Calculated properties

1. gaseous FeCp(CO)2, name: dicarbonyl(cyclopentadienyl)iron: binary-encounter-Bethe (BEB) theory on Hartree-Fock orbitals with an ωB97M-V threshold (remark: not checked against measurements) Maxwellian-averaged ionization rate coefficient at an electron temperature of 2 eV 6.8e-16 m³/s, Maxwellian-averaged ionization rate coefficient at an electron temperature of 3 eV 4.1e-15 m³/s
2. gaseous TiF4(C2H4), name: (ethylene)tetrafluorotitanium: binary-encounter-Bethe (BEB) theory on G0W0 levels//ωB97X-D3(BJ) (remark: not checked against measurements) Maxwellian-averaged ionization rate coefficient at an electron temperature of 2 eV 8e-17 m³/s, Maxwellian-averaged ionization rate coefficient at an electron temperature of 3 eV 9.9e-16 m³/s, Maxwellian-averaged ionization rate coefficient at an electron temperature of 5 eV 9.2e-15 m³/s, Maxwellian-averaged ionization rate coefficient at an electron temperature of 10 eV 6.4e-14 m³/s
3. gaseous Ru(Me-amd)(CO), name: carbonyl(N,N'-dimethylacetamidinato)ruthenium: binary-encounter-Bethe (BEB) theory on G0W0 levels//ωB97X-D3(BJ) (remark: not checked against measurements) Maxwellian-averaged ionization rate coefficient at an electron temperature of 2 eV 1.8e-15 m³/s, Maxwellian-averaged ionization rate coefficient at an electron temperature of 3 eV 9.7e-15 m³/s, Maxwellian-averaged ionization rate coefficient at an electron temperature of 5 eV 4.7e-14 m³/s, Maxwellian-averaged ionization rate coefficient at an electron temperature of 10 eV 2.1e-13 m³/s
4. gaseous BMe3(PH3), name: trimethyl(phosphine)boron: binary-encounter-Bethe (BEB) theory on G0W0 levels//ωB97X-D3(BJ) (remark: not checked against measurements) Maxwellian-averaged ionization rate coefficient at an electron temperature of 2 eV 4.2e-16 m³/s, Maxwellian-averaged ionization rate coefficient at an electron temperature of 3 eV 3.6e-15 m³/s, Maxwellian-averaged ionization rate coefficient at an electron temperature of 5 eV 2.4e-14 m³/s, Maxwellian-averaged ionization rate coefficient at an electron temperature of 10 eV 1.3e-13 m³/s
5. gaseous TiOBr, name: bromooxotitanium: binary-encounter-Bethe (BEB) theory on G0W0 levels//ωB97X-D3(BJ) (remark: not checked against measurements) Maxwellian-averaged ionization rate coefficient at an electron temperature of 2 eV 3.9e-16 m³/s, Maxwellian-averaged ionization rate coefficient at an electron temperature of 3 eV 3e-15 m³/s, Maxwellian-averaged ionization rate coefficient at an electron temperature of 5 eV 1.7e-14 m³/s, Maxwellian-averaged ionization rate coefficient at an electron temperature of 10 eV 8e-14 m³/s
6. gaseous YMe, name: methylyttrium: binary-encounter-Bethe (BEB) theory on G0W0 levels//ωB97X-D3(BJ) (remark: not checked against measurements) Maxwellian-averaged ionization rate coefficient at an electron temperature of 2 eV 3.5e-15 m³/s, Maxwellian-averaged ionization rate coefficient at an electron temperature of 3 eV 1.3e-14 m³/s, Maxwellian-averaged ionization rate coefficient at an electron temperature of 5 eV 4.3e-14 m³/s, Maxwellian-averaged ionization rate coefficient at an electron temperature of 10 eV 1.3e-13 m³/s
7. gaseous c-C5HF7, name: 1,3,3,4,4,5,5-heptafluorocyclopentene: binary-encounter-Bethe (BEB) theory on G0W0 levels//ωB97X-D3(BJ) (remark: not checked against measurements) Maxwellian-averaged ionization rate coefficient at an electron temperature of 2 eV 5.9e-17 m³/s, Maxwellian-averaged ionization rate coefficient at an electron temperature of 3 eV 8e-16 m³/s, Maxwellian-averaged ionization rate coefficient at an electron temperature of 5 eV 8.4e-15 m³/s, Maxwellian-averaged ionization rate coefficient at an electron temperature of 10 eV 6.5e-14 m³/s
8. gaseous MoO2I, name: iododioxomolybdenum: binary-encounter-Bethe (BEB) theory on G0W0 levels//ωB97X-D3(BJ) (remark: not checked against measurements) Maxwellian-averaged ionization rate coefficient at an electron temperature of 2 eV 3.6e-16 m³/s, Maxwellian-averaged ionization rate coefficient at an electron temperature of 3 eV 3e-15 m³/s, Maxwellian-averaged ionization rate coefficient at an electron temperature of 5 eV 1.9e-14 m³/s, Maxwellian-averaged ionization rate coefficient at an electron temperature of 10 eV 9.3e-14 m³/s
9. gaseous CuMe2, name: dimethylcopper: binary-encounter-Bethe (BEB) theory on G0W0 levels//ωB97X-D3(BJ) (remark: not checked against measurements) Maxwellian-averaged ionization rate coefficient at an electron temperature of 2 eV 2.9e-16 m³/s, Maxwellian-averaged ionization rate coefficient at an electron temperature of 3 eV 2.1e-15 m³/s, Maxwellian-averaged ionization rate coefficient at an electron temperature of 5 eV 1.3e-14 m³/s, Maxwellian-averaged ionization rate coefficient at an electron temperature of 10 eV 6.6e-14 m³/s
10. gaseous WClBr4, name: tetrabromochlorotungsten: binary-encounter-Bethe (BEB) theory on Hartree-Fock orbitals with an ωB97M-V threshold (remark: not checked against measurements; its ionization threshold is unsure) Maxwellian-averaged ionization rate coefficient at an electron temperature of 2 eV 5.6e-16 m³/s, Maxwellian-averaged ionization rate coefficient at an electron temperature of 3 eV 4.8e-15 m³/s
11. gaseous PtI4, name: platinum tetraiodide: binary-encounter-Bethe (BEB) theory on G0W0 levels//ωB97X-D3(BJ) (remark: not checked against measurements) Maxwellian-averaged ionization rate coefficient at an electron temperature of 2 eV 1.9e-15 m³/s, Maxwellian-averaged ionization rate coefficient at an electron temperature of 3 eV 1.2e-14 m³/s, Maxwellian-averaged ionization rate coefficient at an electron temperature of 5 eV 6.5e-14 m³/s, Maxwellian-averaged ionization rate coefficient at an electron temperature of 10 eV 2.7e-13 m³/s
12. gaseous Sb(OH)3, name: trihydroxoantimony: binary-encounter-Bethe (BEB) theory on G0W0 levels//ωB97X-D3(BJ) (remark: not checked against measurements) Maxwellian-averaged ionization rate coefficient at an electron temperature of 2 eV 1.6e-16 m³/s, Maxwellian-averaged ionization rate coefficient at an electron temperature of 3 eV 1.6e-15 m³/s, Maxwellian-averaged ionization rate coefficient at an electron temperature of 5 eV 1.1e-14 m³/s, Maxwellian-averaged ionization rate coefficient at an electron temperature of 10 eV 6.4e-14 m³/s
13. gaseous Se(NEt2)(OH), name: (diethylamido)(hydroxo)selenium: binary-encounter-Bethe (BEB) theory on Hartree-Fock orbitals with an ωB97M-V threshold (remark: not checked against measurements) Maxwellian-averaged ionization rate coefficient at an electron temperature of 2 eV 5.6e-16 m³/s, Maxwellian-averaged ionization rate coefficient at an electron temperature of 3 eV 3.9e-15 m³/s, Maxwellian-averaged ionization rate coefficient at an electron temperature of 5 eV 2.4e-14 m³/s, Maxwellian-averaged ionization rate coefficient at an electron temperature of 10 eV 1.2e-13 m³/s
14. gaseous Rh(hfac)(cod), name: (1,5-cyclooctadiene)(hexafluoroacetylacetonato)rhodium: binary-encounter-Bethe (BEB) theory on G0W0 levels//ωB97X-D3(BJ) (remark: not checked against measurements) Maxwellian-averaged ionization rate coefficient at an electron temperature of 2 eV 1.3e-15 m³/s, Maxwellian-averaged ionization rate coefficient at an electron temperature of 3 eV 9.1e-15 m³/s, Maxwellian-averaged ionization rate coefficient at an electron temperature of 5 eV 5.6e-14 m³/s, Maxwellian-averaged ionization rate coefficient at an electron temperature of 10 eV 2.9e-13 m³/s
15. gaseous BrO2, name: bromine dioxide: binary-encounter-Bethe (BEB) theory on Hartree-Fock orbitals with an ωB97M-V threshold (remark: not checked against measurements; its ionization threshold is unsure) Maxwellian-averaged ionization rate coefficient at an electron temperature of 2 eV 6.4e-17 m³/s
16. gaseous ZnCl(O2CH), name: chloro(formato)zinc: binary-encounter-Bethe (BEB) theory on Hartree-Fock orbitals with an ωB97M-V threshold (remark: not checked against measurements) Maxwellian-averaged ionization rate coefficient at an electron temperature of 2 eV 1.1e-16 m³/s
17. gaseous SiHFBr2, name: dibromofluorosilane: binary-encounter-Bethe (BEB) theory on G0W0 levels//ωB97X-D3(BJ) (remark: not checked against measurements) Maxwellian-averaged ionization rate coefficient at an electron temperature of 2 eV 2.4e-16 m³/s, Maxwellian-averaged ionization rate coefficient at an electron temperature of 3 eV 2.3e-15 m³/s, Maxwellian-averaged ionization rate coefficient at an electron temperature of 5 eV 1.6e-14 m³/s, Maxwellian-averaged ionization rate coefficient at an electron temperature of 10 eV 8.5e-14 m³/s
18. gaseous AlMe(NCO), name: (isocyanato)(methyl)aluminium: binary-encounter-Bethe (BEB) theory on G0W0 levels//ωB97X-D3(BJ) (remark: not checked against measurements) Maxwellian-averaged ionization rate coefficient at an electron temperature of 2 eV 4.2e-16 m³/s, Maxwellian-averaged ionization rate coefficient at an electron temperature of 3 eV 2.8e-15 m³/s, Maxwellian-averaged ionization rate coefficient at an electron temperature of 5 eV 1.6e-14 m³/s, Maxwellian-averaged ionization rate coefficient at an electron temperature of 10 eV 7.9e-14 m³/s
19. gaseous AlMe2(iBu), name: isobutyldimethylaluminium: binary-encounter-Bethe (BEB) theory on G0W0 levels//ωB97X-D3(BJ) (remark: not checked against measurements) Maxwellian-averaged ionization rate coefficient at an electron temperature of 2 eV 5.1e-16 m³/s, Maxwellian-averaged ionization rate coefficient at an electron temperature of 3 eV 4.4e-15 m³/s, Maxwellian-averaged ionization rate coefficient at an electron temperature of 5 eV 3e-14 m³/s, Maxwellian-averaged ionization rate coefficient at an electron temperature of 10 eV 1.6e-13 m³/s
20. gaseous GaF2Br, name: bromodifluorogallium: binary-encounter-Bethe (BEB) theory on G0W0 levels//ωB97X-D3(BJ) (remark: not checked against measurements) Maxwellian-averaged ionization rate coefficient at an electron temperature of 2 eV 9.4e-17 m³/s, Maxwellian-averaged ionization rate coefficient at an electron temperature of 3 eV 1e-15 m³/s, Maxwellian-averaged ionization rate coefficient at an electron temperature of 5 eV 8.3e-15 m³/s, Maxwellian-averaged ionization rate coefficient at an electron temperature of 10 eV 5e-14 m³/s
21. gaseous RuCpH, name: (cyclopentadienyl)hydridoruthenium: binary-encounter-Bethe (BEB) theory on G0W0 levels//ωB97X-D3(BJ) (remark: not checked against measurements) Maxwellian-averaged ionization rate coefficient at an electron temperature of 2 eV 1.5e-15 m³/s, Maxwellian-averaged ionization rate coefficient at an electron temperature of 3 eV 8.3e-15 m³/s, Maxwellian-averaged ionization rate coefficient at an electron temperature of 5 eV 4e-14 m³/s, Maxwellian-averaged ionization rate coefficient at an electron temperature of 10 eV 1.6e-13 m³/s
22. gaseous SiMe, name: methylsilicon: binary-encounter-Bethe (BEB) theory on G0W0 levels//ωB97X-D3(BJ) (remark: not checked against measurements) Maxwellian-averaged ionization rate coefficient at an electron temperature of 2 eV 8.2e-16 m³/s, Maxwellian-averaged ionization rate coefficient at an electron temperature of 3 eV 4.2e-15 m³/s, Maxwellian-averaged ionization rate coefficient at an electron temperature of 5 eV 1.8e-14 m³/s, Maxwellian-averaged ionization rate coefficient at an electron temperature of 10 eV 7.1e-14 m³/s
23. gaseous TeH(OtBu), name: (tert-butoxo)hydridotellurium: binary-encounter-Bethe (BEB) theory on G0W0 levels//ωB97X-D3(BJ) (remark: not checked against measurements) Maxwellian-averaged ionization rate coefficient at an electron temperature of 2 eV 7.9e-16 m³/s, Maxwellian-averaged ionization rate coefficient at an electron temperature of 3 eV 5.2e-15 m³/s, Maxwellian-averaged ionization rate coefficient at an electron temperature of 5 eV 3e-14 m³/s, Maxwellian-averaged ionization rate coefficient at an electron temperature of 10 eV 1.4e-13 m³/s
24. gaseous TiCl(OEt), name: chloro(ethoxo)titanium: binary-encounter-Bethe (BEB) theory on G0W0 levels//ωB97X-D3(BJ) (remark: not checked against measurements) Maxwellian-averaged ionization rate coefficient at an electron temperature of 2 eV 5.5e-16 m³/s, Maxwellian-averaged ionization rate coefficient at an electron temperature of 3 eV 3.8e-15 m³/s, Maxwellian-averaged ionization rate coefficient at an electron temperature of 5 eV 2.3e-14 m³/s, Maxwellian-averaged ionization rate coefficient at an electron temperature of 10 eV 1.1e-13 m³/s
25. gaseous Hf(OMe)4(CO), name: carbonyltetramethoxohafnium: binary-encounter-Bethe (BEB) theory on G0W0 levels//ωB97X-D3(BJ) (remark: not checked against measurements) Maxwellian-averaged ionization rate coefficient at an electron temperature of 2 eV 5.9e-16 m³/s, Maxwellian-averaged ionization rate coefficient at an electron temperature of 3 eV 4.9e-15 m³/s, Maxwellian-averaged ionization rate coefficient at an electron temperature of 5 eV 3.2e-14 m³/s, Maxwellian-averaged ionization rate coefficient at an electron temperature of 10 eV 1.7e-13 m³/s
26. gaseous BCl2(NC4H8), name: dichloro(pyrrolidino)borane: binary-encounter-Bethe (BEB) theory on Hartree-Fock orbitals with an ωB97M-V threshold (remark: not checked against measurements) Maxwellian-averaged ionization rate coefficient at an electron temperature of 2 eV 3.3e-16 m³/s, Maxwellian-averaged ionization rate coefficient at an electron temperature of 3 eV 3e-15 m³/s, Maxwellian-averaged ionization rate coefficient at an electron temperature of 5 eV 2.1e-14 m³/s, Maxwellian-averaged ionization rate coefficient at an electron temperature of 10 eV 1.2e-13 m³/s
27. gaseous InMe2(OMe), name: methoxodimethylindium: binary-encounter-Bethe (BEB) theory on G0W0 levels//ωB97X-D3(BJ) (remark: not checked against measurements) Maxwellian-averaged ionization rate coefficient at an electron temperature of 2 eV 4.3e-16 m³/s, Maxwellian-averaged ionization rate coefficient at an electron temperature of 3 eV 3.4e-15 m³/s, Maxwellian-averaged ionization rate coefficient at an electron temperature of 5 eV 2.1e-14 m³/s, Maxwellian-averaged ionization rate coefficient at an electron temperature of 10 eV 1.1e-13 m³/s
28. gaseous MnH(CO)4, name: tetracarbonylhydridomanganese: binary-encounter-Bethe (BEB) theory on G0W0 levels//ωB97X-D3(BJ) (remark: not checked against measurements) Maxwellian-averaged ionization rate coefficient at an electron temperature of 2 eV 4e-16 m³/s, Maxwellian-averaged ionization rate coefficient at an electron temperature of 3 eV 2.8e-15 m³/s, Maxwellian-averaged ionization rate coefficient at an electron temperature of 5 eV 1.7e-14 m³/s, Maxwellian-averaged ionization rate coefficient at an electron temperature of 10 eV 9.5e-14 m³/s
29. gaseous BHMe2, name: dimethylborane: binary-encounter-Bethe (BEB) theory on G0W0 levels//ωB97X-D3(BJ) (remark: not checked against measurements) Maxwellian-averaged ionization rate coefficient at an electron temperature of 2 eV 1.2e-16 m³/s, Maxwellian-averaged ionization rate coefficient at an electron temperature of 3 eV 1.3e-15 m³/s, Maxwellian-averaged ionization rate coefficient at an electron temperature of 5 eV 1e-14 m³/s, Maxwellian-averaged ionization rate coefficient at an electron temperature of 10 eV 5.8e-14 m³/s
30. gaseous SnF3, name: tin trifluoride: binary-encounter-Bethe (BEB) theory on G0W0 levels//ωB97X-D3(BJ) (remark: not checked against measurements) Maxwellian-averaged ionization rate coefficient at an electron temperature of 2 eV 3.8e-17 m³/s, Maxwellian-averaged ionization rate coefficient at an electron temperature of 3 eV 4.9e-16 m³/s, Maxwellian-averaged ionization rate coefficient at an electron temperature of 5 eV 4.8e-15 m³/s, Maxwellian-averaged ionization rate coefficient at an electron temperature of 10 eV 3.3e-14 m³/s
31. gaseous SiF(OH)2, name: fluorodihydroxosilicon: binary-encounter-Bethe (BEB) theory on G0W0 levels//ωB97X-D3(BJ) (remark: not checked against measurements) Maxwellian-averaged ionization rate coefficient at an electron temperature of 2 eV 1.3e-16 m³/s, Maxwellian-averaged ionization rate coefficient at an electron temperature of 3 eV 1e-15 m³/s, Maxwellian-averaged ionization rate coefficient at an electron temperature of 5 eV 7.4e-15 m³/s, Maxwellian-averaged ionization rate coefficient at an electron temperature of 10 eV 4.3e-14 m³/s
32. gaseous Rh(iPr-amd), name: (N,N'-diisopropylacetamidinato)rhodium: binary-encounter-Bethe (BEB) theory on Hartree-Fock orbitals with an ωB97M-V threshold (remark: not checked against measurements; a ground state's spin is unsure; spin-contaminated) Maxwellian-averaged ionization rate coefficient at an electron temperature of 2 eV 1.8e-15 m³/s, Maxwellian-averaged ionization rate coefficient at an electron temperature of 3 eV 9.6e-15 m³/s